r2SCAN on r2SCAN+rVV10 geometries gives a surface O atom (bonded to H and Al, and to Al of the adsorbate; donating an H bond to O; 0.2 Å above the adsorbate-free surface's top heavy atom) beside the adsorbed product of the step O-AlMe2* + H2O2 → O-AlMe(OMe)* + H2O (earlier: AlMe3 monomer binds at O-H and loses Me as CH4) on (0001)-oriented α-Al$_2$O$_3$ with its surface hydroxylated to 15.3 bridging OH per nm² (surface concentration Γ = 0.73 nm⁻²) (remark: the product may have lower forms) a Bader atomic charge q(O) in the electronic ground state of -1.56 e and a Bader atomic charge q(O) in the core-hole final state, hole charge counted of -0.94 e.

r2SCAN meta-GGA gives Sc on Al's site in rhombohedral LaAlO3 in R-3c (charge 0) an average partial charge from Bader analysis of 6 oxygen atoms 2.0 Å away from the defect center of -1.47 e, an average partial charge from Bader analysis of 8 lanthanum atoms 3.3 Å away from the defect center of 2.14 e, an average partial charge from Bader analysis of 6 aluminum atoms 3.8 Å away from the defect center of 2.52 e and a q$_{Bader}$(O) for one atom 4.4 Å from the defect center of -1.55 e.

r2SCAN meta-GGA predicts that Pt$_\text{Mg}$ in rocksalt MgO (charge -2, atom: O with 4 Mg at 1.90 to 2.13 Å and 1 Pt at 2.03 Å, 2.0 Å from the defect) has a ground-state q$_{Bader}$(O) of -1.45 e and a shift in the QTAIM atomic charge of O from its value in the defect-free crystal of 0.22 e.

r2SCAN on r2SCAN+rVV10 geometries predicts that an O atom (in H3O2Si; bonded to H and O; accepting an H bond from O, donating an H bond to O) of the adsorbed product of the step O-SiH3* + H2O2 → O-SiH2(OOH)* + H2 (earlier: SiH3(NiPr2) binds at O-H and loses NiPr2 as HNiPr2) on SiO$_2$(101) (α-cristobalite, single SiOH: 4.9 nm⁻²) (surface concentration Γ = 0.61 nm⁻²) (remark: the product may have lower forms; less sure, as electrons probably drifted into a level that the hole pulls down) has a Bader atomic charge q(O) in the core-hole final state, hole charge counted of -0.41 e and a screening electrons gained by the adsorbate with the core hole (Bader count, which overstates charge transfer) of 0.13.

r2SCAN on r2SCAN+rVV10 geometries predicts that an O atom (in C4H13N2OZr; bonded to H and Zr) of the adsorbed product of the step O-Zr(NMe2)3* + H2O → O-Zr(NMe2)2(OH)* + HNMe2 (earlier: Zr(NMe2)4 binds at O-H and loses NMe2 as HNMe2) on hydroxyl-covered monoclinic HfO$_2$($\bar{1}$11) with OH densities of 2.3 nm⁻² (terminal) and 2.3 nm⁻² (bridging) (surface concentration Γ = 0.76 nm⁻²) (remark: the product may have lower forms) has a Bader atomic charge q(O) in the electronic ground state of -1.31 e, a Bader atomic charge q(O) in the core-hole final state, hole charge counted of -0.94 e and a screening electrons gained by the adsorbate with the core hole (Bader count, which overstates charge transfer) of 0.24.

r2SCAN on r2SCAN+rVV10 geometries predicts that a surface O atom (bonded to 3 La, and to Si of the adsorbate; 0.6 Å above the adsorbate-free surface's top heavy atom) beside reacted SiHCl3 (split into Cl2HSi (on La and O) and Cl (on La)) on hexagonal La$_2$O$_3$ with a bare (0001) surface (surface concentration Γ = 0.83 nm⁻²) (remark: other products may be lower) has a Bader atomic charge q(O) in the electronic ground state of -1.56 e.

r2SCAN on r2SCAN+rVV10 geometries predicts that a surface O atom (bonded to 2 Zn, and to W of the adsorbate; 0.3 Å above the adsorbate-free surface's top heavy atom) beside the adsorbed product of the step WF6 → WF5* + F* on bare w-ZnO(10$\bar{1}$0) (surface concentration Γ = 0.75 nm⁻²) (remark: the product may have lower forms; less sure, as electrons probably drifted into a level that the hole pulls down) has a Bader atomic charge q(O) in the core-hole final state, hole charge counted of -0.71 e.

r2SCAN meta-GGA gives the H$_\text{i}$–Li$_\text{Ga}$ complex in beta-Ga$_2$O$_3$ in C2/m, #12 (charge -1, on the Ga site with 4 O at 1.84 to 1.87 Å, atom: O with 2 Ga at 1.78 to 1.84 Å and 1 Li at 1.82 Å, 1.8 Å from the defect) a ground-state q$_{Bader}$(O) of -1.32 e and a shift in the QTAIM atomic charge of O from its value in the defect-free crystal of -0.02 e.

r2SCAN meta-GGA predicts that Os$_\text{Zr}$ in monoclinic ZrO$_2$ (charge -2, atom: O with 3 Zr at 2.13 to 2.29 Å and 1 Os at 2.32 Å, 2.3 Å from the defect) has a ground-state q$_{Bader}$(O) of -1.30 e and a shift in the QTAIM atomic charge of O from its value in the defect-free crystal of 0.06 e.

r2SCAN meta-GGA gives the O$_\text{i}$–Ga$_\text{Ge}$ complex in diamond-cubic Ge (at the measured lattice, charge -1, atom: O with 2 Ge at 1.79 to 1.81 Å, part of the defect) a ground-state q$_{Bader}$(O) of -1.21 e.

r2SCAN on r2SCAN+rVV10 geometries gives an O atom (in O2; bonded to O, and to Si of the surface) of reacted O3 (split into O2 (on Si) and H2NO (with NH2 from the slab, with no bond to the surface)) on amorphous Si$_2$N$_2$O terminated with 1.7 NH$_2$, 3.4 OH and 3.4 NH per nm² (surface concentration Γ = 0.85 nm⁻²) (remark: one small patch, and a learned potential made the glass; the surface is metastable, as it has a lower form; other products may be lower) a Bader atomic charge q(O) in the electronic ground state of -0.80 e, a Bader atomic charge q(O) in the core-hole final state, hole charge counted of -0.46 e and a screening electrons gained by the adsorbate with the core hole (Bader count, which overstates charge transfer) of 0.35.

r2SCAN meta-GGA predicts that the V$_\text{Si}$–P$_\text{Si}$ complex in HfSiO$_4$ in I4$_1$/amd, #141 (defect charge of -3) has an average Bader charge of 2 O atoms 2.6 Å from the defect center (higher-valued of 2 types at that distance) of -1.38 e, a q$_{Bader}$(O) for one atom 3.0 Å from the defect center of -1.18 e, a q$_{Bader}$(O) for one atom 3.2 Å from the defect center of -1.49 e, a q$_{Bader}$(Hf) for one atom 3.2 Å from the defect center of 2.70 e, a q$_{Bader}$(O) for one atom 3.5 Å from the defect center of -1.49 e and a q$_{Bader}$(O) for one atom 4.2 Å from the defect center of -1.18 e.

r2SCAN meta-GGA predicts that the V$_\text{O}$–Mg$_\text{Ti}$ complex in rutile (TiO$_2$) (defect charge of 0) has an average partial charge from Bader analysis of 2 oxygen atoms 3.6 Å away from the defect center of -1.19 e, a q$_{Bader}$(Ti) for one atom 3.7 Å from the defect center of 2.34 e, a q$_{Bader}$(O) for one atom 3.8 Å from the defect center of -1.17 e, a q$_{Bader}$(O) for one atom 4.3 Å from the defect center of -1.12 e and a q$_{Bader}$(O) for one atom 4.8 Å from the defect center of -1.14 e.

r2SCAN meta-GGA gives O trapped at a vacancy of C in Mo2C in Pbcn (O next to 6 Mo) a partial charge on oxygen from Bader analysis of -1.30 e and an O Bader volume of 8.3 Å3.

r2SCAN meta-GGA predicts that an O atom (bonded to 1 Si at 1.68 Å and 2 Hf at 2.06 to 2.17 Å; bonded to the added Si; 3.9 Å into the monoclinic HfO2(010) from the electrode's outer plane) at Si on Hf's site (3.2 Å into the monoclinic HfO2(010) from the electrode's outer plane) in a stack of Pt(111)/m-HfO$_2$(010)/Pt(111) MIM stack (remark: one small model of the interface; atoms move off their sites) has a net atomic charge of O from Bader analysis of the ground state of -1.49 e and a screening charge (electrons gained) on the core-hole atom in bands within roughly 1 eV of E$_F$ of 0.00.

r2SCAN on r2SCAN+rVV10 geometries predicts that an O atom (in Cl2OV; bonded to V) of the adsorbed product of the step N-H* + VOCl3 → N-VOCl2* + HCl on β-Si$_3$N$_4$ (0001) facet functionalized with NH$_2$ at 6.0/nm² and NH at 6.0/nm² (surface concentration Γ = 0.67 nm⁻²) (remark: the product may have lower forms; less sure, as electrons probably drifted into a level that the hole pulls down) has a Bader atomic charge q(O) in the core-hole final state, hole charge counted of -0.51 e and a screening electrons gained by the adsorbate with the core hole (Bader count, which overstates charge transfer) of 0.48.

r2SCAN meta-GGA gives the W$_\text{Hf}$–Mg$_\text{Hf}$ complex in ordered Hf$_{0.5}$Zr$_{0.5}$O$_2$ in Pc, #7 (polar orthorhombic phase, alternating Hf/Zr (001) layers, charge state 0) a q$_{Bader}$(O) for one atom 3.0 Å from the defect center of -1.33 e, a q$_{Bader}$(O) for one atom 3.2 Å from the defect center of -1.25 e, a q$_{Bader}$(O) for one atom 3.7 Å from the defect center of -1.24 e, a q$_{Bader}$(O) for one atom 3.8 Å from the defect center of -1.36 e, an average partial charge from Bader analysis of 2 oxygen atoms 3.9 Å away from the defect center of -1.31 e and a q$_{Bader}$(O) for one atom 4.1 Å from the defect center of -1.32 e.

r2SCAN on r2SCAN+rVV10 geometries gives a surface O atom (bonded to H and 3 Y; 0.2 Å above the adsorbate-free surface's top heavy atom) beside reacted HBr (split into Br (on Y) and H (on O)) on Y$_2$O$_3$(111) (bixbyite, clean surface) (surface concentration Γ = 0.52 nm⁻²) (remark: other products may be lower) a Bader atomic charge q(O) in the electronic ground state of -1.42 e and a Bader atomic charge q(O) in the core-hole final state, hole charge counted of -0.86 e.